Calculated properties

Crystal; System; Method; Remark; Result
gaseous Al(SiMe3)Cl; name: chloro(trimethylsilyl)aluminium; G0W0@ωB97X-D3(BJ)//ωB97X-D3(BJ); not checked against measurements; "binding energy of occupied level 1 (counted from the highest, with levels of like energy grouped) 7.3 eV; binding energy of occupied level 2 (counted from the highest, with levels of like energy grouped) 9.6 eV; binding energy of occupied level 3 (counted from the highest, with levels of like energy grouped) 10.3 eV; binding energy of occupied level 4 (counted from the highest, with levels of like energy grouped) 11.1 eV; binding energy of occupied level 5 (counted from the highest, with levels of like energy grouped) 11.6 eV; binding energy of occupied level 6 (counted from the highest, with levels of like energy grouped) 13.5 eV"
gaseous Mo(PhEt); name: (ethylbenzene)molybdenum; G0W0@ωB97X-D3(BJ)//ωB97X-D3(BJ); not checked against measurements; "binding energy of occupied level 1 (counted from the highest, with levels of like energy grouped) 5.7 eV; binding energy of occupied level 2 (counted from the highest, with levels of like energy grouped) 6.3 eV; binding energy of occupied level 3 (counted from the highest, with levels of like energy grouped) 9.5 eV; binding energy of occupied level 4 (counted from the highest, with levels of like energy grouped) 9.8 eV; binding energy of occupied level 5 (counted from the highest, with levels of like energy grouped) 11.4 eV; binding energy of occupied level 6 (counted from the highest, with levels of like energy grouped) 11.7 eV"
gaseous Cu(PH3); name: (phosphine)copper; G0W0@ωB97X-D3(BJ)//ωB97X-D3(BJ); not checked against measurements; "binding energy of occupied level 1 (counted from the highest, with levels of like energy grouped) 5.7 eV; binding energy of occupied level 2 (counted from the highest, with levels of like energy grouped) 8.7 eV; binding energy of occupied level 3 (counted from the highest, with levels of like energy grouped) 9.0 eV; binding energy of occupied level 4 (counted from the highest, with levels of like energy grouped) 9.2 eV; binding energy of occupied level 5 (counted from the highest, with levels of like energy grouped) 9.4 eV; binding energy of occupied level 6 (counted from the highest, with levels of like energy grouped) 12.4 eV"
gaseous LaH3; name: lanthanum trihydride; G0W0@ωB97X-D3(BJ)//ωB97X-D3(BJ); not checked against measurements; "binding energy of occupied level 1 (counted from the highest, with levels of like energy grouped) 9.0 eV; binding energy of occupied level 2 (counted from the highest, with levels of like energy grouped) 9.5 eV; binding energy of occupied level 3 (counted from the highest, with levels of like energy grouped) 26.2 eV"
gaseous V(O)H; name: hydridooxovanadium; G0W0@ωB97X-D3(BJ)//ωB97X-D3(BJ); not checked against measurements; "binding energy of occupied level 1 (counted from the highest, with levels of like energy grouped) 8.5 eV; binding energy of occupied level 2 (counted from the highest, with levels of like energy grouped) 8.8 eV; binding energy of occupied level 3 (counted from the highest, with levels of like energy grouped) 10.1 eV; binding energy of occupied level 4 (counted from the highest, with levels of like energy grouped) 10.2 eV; binding energy of occupied level 5 (counted from the highest, with levels of like energy grouped) 12.3 eV; binding energy of occupied level 6 (counted from the highest, with levels of like energy grouped) 12.5 eV"
gaseous SiCl3Br; name: bromotrichlorosilane; G0W0@ωB97X-D3(BJ)//ωB97X-D3(BJ); -; "binding energy of occupied level 1 (counted from the highest, with levels of like energy grouped) 11.5 eV; binding energy of occupied level 2 (counted from the highest, with levels of like energy grouped) 12.2 eV; binding energy of occupied level 3 (counted from the highest, with levels of like energy grouped) 12.7 eV; binding energy of occupied level 4 (counted from the highest, with levels of like energy grouped) 13.3 eV; binding energy of occupied level 5 (counted from the highest, with levels of like energy grouped) 14.8 eV; binding energy of occupied level 6 (counted from the highest, with levels of like energy grouped) 15.2 eV"
gaseous H2NO; name: aminoxyl radical; G0W0@ωB97X-D3(BJ)//ωB97X-D3(BJ); not checked against measurements; "binding energy of occupied level 1 (counted from the highest, with levels of like energy grouped) 9.6 eV; binding energy of occupied level 2 (counted from the highest, with levels of like energy grouped) 10.9 eV; binding energy of occupied level 3 (counted from the highest, with levels of like energy grouped) 11.4 eV; binding energy of occupied level 4 (counted from the highest, with levels of like energy grouped) 13.5 eV; binding energy of occupied level 5 (counted from the highest, with levels of like energy grouped) 15.8 eV; binding energy of occupied level 6 (counted from the highest, with levels of like energy grouped) 16.5 eV"
gaseous Mo(MeCp)(CO)2; name: dicarbonyl(methylcyclopentadienyl)molybdenum; G0W0@ωB97X-D3(BJ)//ωB97X-D3(BJ); not checked against measurements; "binding energy of occupied level 1 (counted from the highest, with levels of like energy grouped) 7.0 eV; binding energy of occupied level 2 (counted from the highest, with levels of like energy grouped) 7.4 eV; binding energy of occupied level 3 (counted from the highest, with levels of like energy grouped) 7.6 eV; binding energy of occupied level 4 (counted from the highest, with levels of like energy grouped) 9.4 eV; binding energy of occupied level 5 (counted from the highest, with levels of like energy grouped) 9.7 eV; binding energy of occupied level 6 (counted from the highest, with levels of like energy grouped) 12.8 eV"
gaseous AlCl(NH2); name: amidochloroaluminium; G0W0@ωB97X-D3(BJ)//ωB97X-D3(BJ); not checked against measurements; "binding energy of occupied level 1 (counted from the highest, with levels of like energy grouped) 8.6 eV; binding energy of occupied level 2 (counted from the highest, with levels of like energy grouped) 10.4 eV; binding energy of occupied level 3 (counted from the highest, with levels of like energy grouped) 12.0 eV; binding energy of occupied level 4 (counted from the highest, with levels of like energy grouped) 13.2 eV; binding energy of occupied level 5 (counted from the highest, with levels of like energy grouped) 13.5 eV; binding energy of occupied level 6 (counted from the highest, with levels of like energy grouped) 15.1 eV"
gaseous AlH(SiMe3); name: hydrido(trimethylsilyl)aluminium; G0W0@ωB97X-D3(BJ)//ωB97X-D3(BJ); not checked against measurements; "binding energy of occupied level 1 (counted from the highest, with levels of like energy grouped) 7.1 eV; binding energy of occupied level 2 (counted from the highest, with levels of like energy grouped) 9.1 eV; binding energy of occupied level 3 (counted from the highest, with levels of like energy grouped) 9.6 eV; binding energy of occupied level 4 (counted from the highest, with levels of like energy grouped) 11.0 eV; binding energy of occupied level 5 (counted from the highest, with levels of like energy grouped) 12.6 eV; binding energy of occupied level 6 (counted from the highest, with levels of like energy grouped) 13.1 eV"
gaseous MoCpCl(CO); name: carbonylchloro(cyclopentadienyl)molybdenum; G0W0@ωB97X-D3(BJ)//ωB97X-D3(BJ); not checked against measurements; "binding energy of occupied level 1 (counted from the highest, with levels of like energy grouped) 7.3 eV; binding energy of occupied level 2 (counted from the highest, with levels of like energy grouped) 8.0 eV; binding energy of occupied level 3 (counted from the highest, with levels of like energy grouped) 10.0 eV; binding energy of occupied level 4 (counted from the highest, with levels of like energy grouped) 10.3 eV; binding energy of occupied level 5 (counted from the highest, with levels of like energy grouped) 10.8 eV; binding energy of occupied level 6 (counted from the highest, with levels of like energy grouped) 11.1 eV"
gaseous BCl2(hmds); name: (bis(trimethylsilyl)amino)dichloroborane; G0W0@ωB97X-D3(BJ)//ωB97X-D3(BJ); -; "binding energy of occupied level 1 (counted from the highest, with levels of like energy grouped) 9.7 eV; binding energy of occupied level 2 (counted from the highest, with levels of like energy grouped) 11.0 eV; binding energy of occupied level 3 (counted from the highest, with levels of like energy grouped) 11.1 eV; binding energy of occupied level 4 (counted from the highest, with levels of like energy grouped) 11.5 eV; binding energy of occupied level 5 (counted from the highest, with levels of like energy grouped) 11.8 eV; binding energy of occupied level 6 (counted from the highest, with levels of like energy grouped) 11.9 eV"